{"formula": "orthorhombic BaReN3", "sg": "#63", "case": "at the lattice parameters of BaMnN3", "xc": "HISS+SOC", "density of states within about 0.2 eV of the Fermi level [states/eV per atom]": 0.242}
{"formula": "orthorhombic germanium oxide (GeO2)", "sg": "#46", "case": "[100] axis strained uniaxially by -2%", "xc": "HSE06", "theoretical band gap [eV]": 5.7, "experiment": "unstrained GeO2 (rutile, P42/mnm): band gap = 4.6 eV"}
{"formula": "orthorhombic Al5N4P", "sg": "#44", "xc": "r²SCAN", "remark": "without LO-TO splitting", "highest zone-center phonon [cm⁻¹]": 781}
{"formula": "RaInO6I", "sg": "P312", "xc": "B3LYP", "theoretical smallest direct gap [eV]": 4.033}
{"formula": "α-quartz silicon dioxide", "sg": "#154", "case": "+6.75% shear deformation between [1-100] and [0001]", "xc": "r²SCAN", "lowest optical phonon at the zone centre (negative if imaginary) [cm⁻¹]": 120.2}
{"formula": "HfWNb2C4", "sg": "Pmmm", "xc": "r²SCAN", "density [g/cm³]": 10.99, "mean distance to the nearest neighbour [Å]": 2.221, "lattice constant a [Å]": 3.169, "lattice constant b [Å]": 4.479, "lattice constant c [Å]": 6.349, "mean distance from the Nb site to its 6 nearest neighbours [Å]": 2.242}
{"formula": "monoclinic zirconium triselenide (ZrSe3)", "sg": "#11", "case": "+1.5% (001) biaxial strain", "xc": "rVV10", "lowest optical phonon at the zone centre (negative if imaginary) [cm⁻¹]": 43.33}
{"formula": "NbCu2Pt", "sg": "P4/mmm", "case": "on the lattice of NbRu2Pt", "xc": "r²SCAN", "mean distance to the nearest neighbour [Å]": 2.746, "mean distance from the Cu site to its 12 nearest neighbours [Å]": 2.754}
{"formula": "In2Ga2NSb3", "sg": "Pmm2", "xc": "rMS-RPBEl", "formation energy [eV per atom]": 0.1}
{"formula": "hexagonal dimanganese nitride (Mn2N)", "sg": "#194", "case": "+1.2% (0001) biaxial strain", "xc": "r²SCAN", "density of states within about 0.2 eV of the Fermi level [states/eV per atom]": 0.797, "energy relative to the unstrained cell [meV/atom]": 4.790, "mean in-plane stress, positive in tension [GPa]": 7.454}
{"formula": "monoclinic In3Al3P5As", "sg": "#8", "xc": "r²SCAN", "hole mass (harmonic mean over directions) [m_e]": 0.339}
{"formula": "hexagonal Sc6RhP2", "sg": "#189", "xc": "r²SCAN+D3(BJ)-ATM", "theoretical band gap [eV]": 0.0}
{"formula": "hexagonal titanium(II) selenide (TiSe)", "sg": "#194", "case": "uniaxially strained by +1% along [0001], zero transverse strain", "xc": "PBEsol+D3(BJ)", "lowest optical phonon at the zone centre (negative if imaginary) [cm⁻¹]": 181.3}
{"formula": "monoclinic KLu2NbO6", "sg": "#12", "xc": "r²SCAN+D3(BJ)", "mean electronic relative permittivity": 3.924, "long-wavelength refractive index (mean over directions)": 1.981}
{"formula": "Ba2ScO3", "sg": "Immm", "xc": "HISS", "density of states within about 0.2 eV of the Fermi level [states/eV per atom]": 0.105}
{"formula": "Ta8Ni3C", "sg": "P422", "xc": "r²SCAN", "lowest optical phonon at the zone centre (negative if imaginary) [cm⁻¹]": -208.0}